{"formula": "single Mo adatom at a close-packed Mo(110) step with Mg occupying half of the edge sites in alternation", "xc": "transition-state theory on RPBE with r2SCAN+rVV10's prefactor", "remark": "the same calculation in r2SCAN+rVV10 missed its lab check on barriers; the adatom is metastable, as it's lower once it enters or rearranges the surface; the added element's arrangement is assumed; the prefactor is assumed, and may be tenfold off", "rate per path of descending the step by exchange (25 °C) [s⁻¹]": 880, "rate per path of descending the step by exchange (100 °C) [s⁻¹]": 66000, "rate per path of descending the step by exchange (250 °C) [s⁻¹]": 9e+06, "rate per path of descending the step by exchange (400 °C) [s⁻¹]": 1.4e+08}
{"formula": "diamond-cubic germanium", "case": "boron-tin pair (B(Ge)–Sn(Ge)), at the measured lattice, charge -1, atom: B with 3 Ge at 2.12 Å and 1 Sn at 2.30 Å, part of the defect", "xc": "HSE06 ΔSCF on r2SCAN geometries", "remark": "such values missed their lab check, which had only other elements; one k-point can split like atoms by about 0.3 eV", "core-level B 1s binding-energy shift (relative to B on Ge's site at charge -1) [eV]": -0.18}
{"formula": "beta-Ga2O3", "sg": "C2/m", "case": "N on O's site, charge 0, spin 1/2, on the O site with 3 Ga at a mean 1.87 Å, about Cs symmetry, nucleus: Ga with 4 O at 1.83 to 1.86 Å, 3.39 Å from the atom with the most spin, mean of 2 alike", "xc": "DD-PBE0 on HSE06 geometries", "remark": "the sign means little, as η is near 1", "quadrupole coupling eQVzz/h of ⁶⁹Ga [MHz]": 14.5}
{"formula": "CH₃C(N)NC on Ir(111)", "xc": "rev-vdW-DF2", "net Bader charge on the adsorbate [e]": -0.79, "work function change on adsorption (one adsorbate per 1.03 nm²) [eV]": -0.56, "highest harmonic wavenumber of the adsorbate [cm-1]": 3069}